Task: estimate the PET-OMAD-S (machine-learned potential) result for GaB3P4 (P-43m).
Answer: softest optical mode frequency at q = 0 (negative if unstable) 173.3 1/cm

Q: What does PET-OMat-S (machine-learned potential) give for CrReS4 (P2/m)?
A: The softest optical mode frequency at q = 0 (negative if unstable) is 148.5 1/cm.

Q: What does PBE+U give for rutile-type VF2 (biaxial ε∥ = -1%, (001) plane)?
A: The softest optical mode frequency at q = 0 (negative if unstable) is 54.00 1/cm.

Q: What does PET-OMAD-S (machine-learned potential) give for ZrCd2 (I4/mmm, #139) (biaxial ε∥ = -3%, (001) plane)?
A: The softest optical mode frequency at q = 0 (negative if unstable) is 96.20 1/cm.

Q: What does GFN1-xTB (tight binding) give for Al2PAs (R3m) (+0.75% uniaxial strain along [11-20])?
A: The softest optical mode frequency at q = 0 (negative if unstable) is 66.17 1/cm.

Task: estimate the PBEsol result for CuPt-ordered InGaSb2 (under an applied pressure of 4 GPa).
Answer: softest optical mode frequency at q = 0 (negative if unstable) 24.94 1/cm

Q: What does PBE give for SnGe3 (P6_3mc, #186) (biaxial ε∥ = +1%, (0001) plane)?
A: The softest optical mode frequency at q = 0 (negative if unstable) is 37.66 1/cm.

Q: What does PET-OMAD-S (machine-learned potential) give for InGaAl2P4 (R3m) (-3% biaxial strain in the (0001) plane)?
A: The softest optical mode frequency at q = 0 (negative if unstable) is 47.57 1/cm.

Q: What does SevenNet-l3i5 (machine-learned potential) give for BaAl2TiO6 (P4/mmm, #123)?
A: The softest optical mode frequency at q = 0 (negative if unstable) is -376.9 1/cm.

Q: What does LDA give for wurtzite SiGe ((0001)-plane biaxial strain: +3.6%, cell clamped out of plane)?
A: The softest optical mode frequency at q = 0 (negative if unstable) is 74.11 1/cm.

Q: What does PBEsol give for BaSnZr2O6 (Pmm2, #25)?
A: The softest optical mode frequency at q = 0 (negative if unstable) is 44.94 1/cm, the relative permittivity εr (electronic contribution, averaged over directions) is 5.439 and the n∞ (orientational average) is 2.332.

Q: What does PET-OMat-S (machine-learned potential) give for hcp Co (under an applied pressure of 5 GPa)?
A: The softest optical mode frequency at q = 0 (negative if unstable) is 211.4 1/cm.

Q: What does PBE give for GaYO3 (R-3c, #167)?
A: The softest optical mode frequency at q = 0 (negative if unstable) is -125.6 1/cm.

Q: What does SevenNet-0 (machine-learned potential) give for Li4YTaO6 (C2, #5)?
A: The softest optical mode frequency at q = 0 (negative if unstable) is 64.66 1/cm.

Task: estimate the PBEsol result for BaSrAl8 (Cmmm, #65).
Answer: softest optical mode frequency at q = 0 (negative if unstable) 52.51 1/cm

Q: What does PET-OMat-S (machine-learned potential) give for FeTeSe (Pmn2_1, #31) (uniaxial strain ε = -0.75% along [010])?
A: The softest optical mode frequency at q = 0 (negative if unstable) is 114.2 1/cm.

Q: What does CHGNet 0.3.0 (machine-learned potential) give for CuH (P63mc) (-2% biaxial strain in the (10-10) plane)?
A: The softest optical mode frequency at q = 0 (negative if unstable) is 45.41 1/cm.

Q: What does PBE give for TiW (Cmmm, #65)?
A: The softest optical mode frequency at q = 0 (negative if unstable) is 147.3 1/cm.

Task: estimate the MACE-MPA-0 (machine-learned potential) result for Al2PSb (R3m, #160) (biaxial ε∥ = -1%, (0001) plane).
Answer: softest optical mode frequency at q = 0 (negative if unstable) 77.08 1/cm

Q: What does PBE give for SrPbSn2O6 (I-42m, #121)?
A: The softest optical mode frequency at q = 0 (negative if unstable) is -101.2 1/cm.

Task: estimate the PET-OMAD-S (machine-learned potential) result for Cd2HgS3 (P3m1) (+2% biaxial strain in the (0001) plane, other dimensions held).
Answer: softest optical mode frequency at q = 0 (negative if unstable) 27.88 1/cm

Task: estimate the MACE-MPA-0 (machine-learned potential) result for Bi2RuScO6 (R3, #146).
Answer: softest optical mode frequency at q = 0 (negative if unstable) 63.33 1/cm

Q: What does SevenNet-0 (machine-learned potential) give for Sr2HfSnO6 (I4/m)?
A: The softest optical mode frequency at q = 0 (negative if unstable) is -79.98 1/cm.

Q: What does PBE+D3(BJ) give for MgCdSTe (P3m1)?
A: The softest optical mode frequency at q = 0 (negative if unstable) is 39.86 1/cm.